formula & symmetry & case & functional & remark & result \\
\hline
NiS$_{6}$F$_{2}$ & C2/m & freestanding sheet, 1 layer & PBEsol+DMFT & not the ground state & calculated electronic band gap 1.98 eV \\
Sc$_{2}$Ir$_{5}$B$_{4}$ & Fmmm & - & HSE06 & - & density of states N(E) averaged over approximately E$_{F}$ ± 0.4 eV 0.226 states/eV per atom \\
Al$_{5}$PAsSb$_{3}$(100) slab & Imm2 & 8.4 Å film & HSE06 & - & CBM depth below vacuum 4.03 eV \\
Hf$_{4}$SbAs$_{2}$P(11-20) slab & P-6m2 & 3.8 Å film & MACE-MPA-0 (machine-learned potential) & - & surface energy 0.99 J m-2 \\
CaRh$_{3}$Sn$_{2}$ & P6mm & Ta atom occupying a Ca lattice site (Ta$_\text{Ca}$), 1 in 6 & r2SCAN+rVV10+SOC & - & density of states N(E) averaged over approximately E$_{F}$ ± 0.4 eV 0.463 states/eV per atom \\
ordered Mg$_{0.5}$Cd$_{0.5}$S(010) slab & Cm & 8.1 Å film & TASK & - & valence band maximum below the vacuum level 6.59 eV \\
Ta$_{3}$Pd$_{2}$ & I4/mmm & neutral Ta vacancy (V$_\text{Ta}$) (next to 5 Pd and 9 Ta), 25-atom cell & r²SCAN & - & mean outward relaxation of the nearest neighbours around the defect -0.048 angstrom; maximum change in position of a host atom 0.242 angstrom \\
Cu2CdSiS4 & Pmn21 & Sb substituting for Si, 1 in 4 & r²SCAN & - & total spin magnetic moment of the cell 1 μ_B; maximum local spin moment 0.171 μ_B \\
Ru$_{2}$ZnAl$_{3}$(110) slab & P4/mmm & 8.8 Å film & PET-MAD-S 1.6 (machine-learned potential) & - & surface energy 1.86 J m-2 \\
Hg$_{3}$As$_{2}$Cl$_{2}$ & P-1 & Br atom occupying a Cl lattice site (Br$_\text{Cl}$), 1 in 10 & SevenNet-l3i5+D3(BJ) (machine-learned potential) & - & ΔE$_{sub}$ 0.10 eV \\
Ge2C & I41/amd & (110) surface, 3.7 Å film & HSE06 & - & density of states N(E) averaged over approximately E$_{F}$ ± 0.2 eV 0.359 states/eV per atom \\
Y$_{3}$Ag$_{2}$In(110) slab & P4/mmm & 5.1 Å film & HSE03 & doubtful: it includes the strain energy of another functional's geometry & surface energy 1.03 J m-2 \\
BeGaAlSe$_{4}$ & I-4 & Pb atom occupying an Al lattice site (Pb$_\text{Al}$), 1 in 8 & MACE-MPA-0+D3(BJ) (machine-learned potential) & - & ΔE$_{sub}$ 2.05 eV \\
SrCuBiS3 & P21/m & (010) surface, 7.9 Å film & HLE16 & - & valence band maximum below the vacuum level 5.68 eV \\
Ni8Au & I4/mmm & - & LDA & doubtful: it includes the strain energy of another functional's geometry & formation enthalpy 0.07 eV/atom \\
U$_{2}$Fe$_{2}$Sn(100) slab & P4/mbm & 10.8 Å film & PBEsol & - & surface energy 1.85 J m-2 \\